First-principles data

1. amorphous InGaZnO4 (cooled at 270 K/ps), O atom (bonded to 2 Ga and 1 Zn; 3.53 Å from the defect) at an O vacancy (charge 0; the missing O was bonded to 1 In and 3 Zn; nearest metals In at 1.4 Å, Zn at 1.7 Å, Zn at 2.1 Å, Zn at 2.4 Å and Ga at 3.7 Å): DFT-r2SCAN (remark: such values missed their lab check; a learned potential made the glass) NQCC C_Q for ¹⁷O 5.60 MHz, quadrupolar asymmetry parameter η_Q 0.51
2. 4H-carborundum in P6_3mc, No. 186, defect pair of a C self-interstitial and an Al atom occupying a Si lattice site, 4H polytype, charge -1, Cs symmetry, local vibrational mode: the 2nd highest of 2, in a phonon gap: DFT-r2SCAN kinetic energy distribution (KED) fraction for the C atom in the defect 0.19, kinetic energy fraction of the mode localized on a Si neighbor at 1.87 Å from the defect C 0.18, fractional contribution to the mode kinetic energy from one C neighbor 1.35 Å from the defect's C 0.18, kinetic energy fraction of the mode localized on a Si neighbor at 1.78 Å from the defect C 0.10, fractional contribution to the mode kinetic energy from a Si atom in the neighbourhood of the defect 0.10, squared amplitude of the normalised mass-weighted eigenvector on one Al atom at a distance of 2.11 Å from the defect C 0.02
3. an adlayer of atomic Si on Co(0001), 0.85 nm² cell: rev-vdW-DF2 (remark: not checked against measurements) mean energy of formation per adsorbate from SiH4(g) and H2(g) at 1.2 per nm² -0.60 eV, mean energy of formation per adsorbate from SiH4(g) and H2(g) at 11.8 per nm² -0.93 eV, mean energy of formation per adsorbate from SiH4(g) and H2(g) at 14.1 per nm² -0.84 eV, mean energy of formation per adsorbate from SiH4(g) and H2(g) at 18.8 per nm² -0.51 eV
4. SiMe3(NMe2) adsorbed on bare AlN(10-10), coverage 1.08 per nm², reacted: split into SiC4H12N (on Al and N) and CH3 (on Al), 1 Si-C bond opened: ωB97M-V//r2SCAN+rVV10 (remark: not checked against measurements; other products may be lower) ΔE_ads, reactive, from the gas phase (exothermic < 0) -4.01 eV
5. NH3 adsorbed on Ir(111) precovered with 7.8 F per nm², 1.03 nm² cell: rev-vdW-DF2 nearest-neighbour N_ads–Ir_surf distance 2.09 angstrom, d(N–H) in the adsorbate 1.03 angstrom
6. the gas-phase dissociation ZrCl4(NCMe) → ZrCl3(NCMe) + Cl, NCMe: acetonitrile: r2SCAN-D4//ωB97X-D3(BJ) (remark: not checked against measurements) bond dissociation energy D_0 4.65 eV
7. Ga dangling bond back-bonded to three N atoms near the interface of Si3N4 on the polar faces of GaN, 0.6 Å into the GaN from interface 1, the Ga face, (0001), of GaN against Si3N4, total charge 0, reaction: Ga• + H2 → Ga-H + H: LC-ωPBE (remark: one path at one site in one model; the released atom ends up bonded, not free; not checked against measurements) initial-state energy relative to the isolated neutral dangling bond and gas-phase H2 0.71 eV, E_TS relative to neutral DB + H2(g) 1.31 eV, E_FS − E(DB⁰) − E(H2, gas) -0.02 eV, total-energy change from separated reactants to separated products 1.01 eV
8. amorphous indium-zinc oxide (1:3 In:Zn), O atom (bonded to 1 In and 3 Zn; 3.73 Å from the defect) at an O vacancy holding two H (charge 0; as two H on metals; the missing O was bonded to 3 In and 1 Zn; nearest metals In at 2.1 Å, Zn at 2.1 Å, In at 2.2 Å, In at 2.6 Å and Zn at 2.9 Å): HSE06 on r2SCAN geometries (remark: such values missed their lab check; a learned potential made the glass) NQCC C_Q for ¹⁷O -3.37 MHz
9. H interstitial in 1:3:2 (In:Ga:Zn) amorphous In-Ga-Zn oxide, charge state -1, hydroxyl group, O–Ga bonds 2.02 and 2.12 Å, O–Zn bond 2.03 Å, nearest H···O contact 1.61 Å: DFT-r2SCAN (remark: a learned potential made the glass; this method's wavenumbers just missed their lab check) O-H stretching mode frequency (harmonic) 3036 cm^-1, d(O–H) 0.997 angstrom, net charge on H by Bader partitioning 0.63 e
10. tetragonal titanium trialuminide (TiAl3) in I4/mmm, No. 139, Ta diffusion by exchange with a vacancy, on the Al sublattice, in a pair with one Al vacancy: DFT-r2SCAN (remark: not checked against measurements; a lower, disordered structure isn't counted; the host rearranges differently round the pair and the lone vacancy) vacancy–solute binding energy, positive for attraction 0.36 eV
11. Pt in Fm-3m, free-standing 1.76 nm thick (100) film, 9 atomic layers: DFT-PBEsol (remark: this method missed its lab check on elements' work functions) WF 5.80 eV
12. clean (110) facet of W, reaction SiH3(NiPr2) → SiH2(NiPr2)* + H* (SiH3(NiPr2) = (diisopropylamino)silane) at a full inhibitor layer of butanethiol (bound by BuSH → C4H9* + S* + ½ H2; 2.7 per nm²), less one molecule per cell,, 1.48 nm² surface unit cell, gas-phase pressure of 10 Pa: transition-state theory on rev-vdW-DF2//r2SCAN+rVV10 (remark: not checked against measurements; from a constrained structure, not a true saddle; with estimated vibrations) common logarithm of the forward reaction rate coefficient (per second, from the adsorbed state) at 250 °C 12.0
13. the gas-phase ion-pair formation e⁻ + MoF5(SMe) → MoF4(SMe)⁺ + F⁻ + e⁻: PBE0-D3(BJ)//ωB97X-D3(BJ) (remark: not checked against measurements) thermochemical threshold at 0 K 9.00 eV
14. vapor-phase GeH2(NH2)2 splitting into neutral GeH2(NH2) and NH2 fragments: B2GP-PLYP-D3(BJ)//ωB97X-D3(BJ) (remark: not checked against measurements) bond dissociation energy D_0 3.58 eV
15. outward nitrogen transport at the (10-10)-oriented ruthenium surface, 1.4 N/nm², most stable site at 2.15–4.3 Å depth → most stable site at depth ≤ 2.15 Å: rev-vdW-DF2 overall ΔE‡ (no ZPE correction) 1.28 eV, zero-point energy correction to the barrier 0 eV, attempt frequency ν_0 (T = 300 °C) 5.9e+12 s⁻¹
16. adsorbate-free InP(110), reaction Al (adatom) + In (top layer) → Al (top layer) + In (adatom) (incorporation of an adatom), 1.47 nm² supercell: HSE06-D3(BJ)//r2SCAN+rVV10 (remark: not checked against measurements) incorporation energy (negative if favourable) -1.10 eV
17. HfO2(-111) (monoclinic, fluorinated, F coverage 18.3 nm⁻²), O atom (bonded to H and C, and to Hf of the surface; donating an H bond to F) of intact adsorbed MeOH, at a coverage of 0.76/nm²: HSE06 ΔSCF on r2SCAN+rVV10 geometries (remark: not checked against measurements; the surface is metastable, as it has a lower form; a bond of the surface opens) O 1s core-electron binding energy shift (ΔCEBE) relative to O bonded to H and C in an isolated methanol molecule 1.02 eV
18. gas-phase dissociative ionization e⁻ + MnMe(CO)3 → Mn(CO)3⁺ + CH3 + 2 e⁻: B2GP-PLYP-D3(BJ)//ωB97X-D3(BJ) (remark: not checked against measurements; a ground state's spin is unsure) thermochemical threshold at 0 K 9.45 eV
19. gas-phase ion-pair dissociation e⁻ + TaCl3Br → TaCl2Br⁺ + Cl⁻ + e⁻: r2SCAN-D4//ωB97X-D3(BJ) (remark: not checked against measurements) thermochemical threshold at 0 K 8.27 eV
20. dissociative electron ionisation of an isolated IrO(OH) molecule into Ir(OH)⁺, atomic oxygen and 2 outgoing electrons: r2SCAN-D4//ωB97X-D3(BJ) (remark: not checked against measurements) thermochemical threshold at 0 K 14.82 eV
21. gas-phase reaction SeHF → SeH + F: a collision-limit estimate on CCSD(T)//PBE0-D3(BJ) (remark: not checked against measurements) common logarithm of an upper bound on the high-pressure-limit rate constant in s⁻¹ at 200 °C -18.8, common logarithm of an upper bound on the high-pressure-limit rate constant in s⁻¹ at 300 °C -12.7, common logarithm of an upper bound on the high-pressure-limit rate constant in s⁻¹ at 400 °C -8.5
22. Ge(100)-(2×1):H with one H per dimer atom, reaction Ge-H* + SiMe3(NMe2) → Ge-SiMe3* + HNMe2 (SiMe3(NMe2) = (dimethylamino)trimethylsilane), 1.28 nm² surface unit cell, gas-phase pressure of 10 Pa: transition-state theory on rev-vdW-DF2//r2SCAN+rVV10 (remark: this method missed its lab check on sticking probabilities) log10 of the site-normalized net reaction rate in s⁻¹ at 150 °C, with competing channels neglected -8.1, log10 of the site-normalized net reaction rate in s⁻¹ at 250 °C, with competing channels neglected -6.9, log10 of the site-normalized net reaction rate in s⁻¹ at 350 °C, with competing channels neglected -6.0, log10 of the site-normalized net reaction rate in s⁻¹ at 450 °C, with competing channels neglected -5.4
23. fluorine-on-oxygen substitutional defect in amorphous indium-gallium-zinc oxide (In:Ga:Zn molar ratio of 2:1:2), parent site O, CN = 3: Zn 1.98 Å, In 2.08 Å, In 2.09 Å, Fermi level: CBM, references: ½F2, ½O2: DFT-r2SCAN (remark: a learned potential made the glass; not checked against measurements; one site in one model) E_form, charge state +1 -1.51 eV
24. gaseous TiI: ωB97M(2)//PBE0-D3(BJ) E_BS(M_S = 1/2) − E(S = 3/2) 33.1 kJ/mol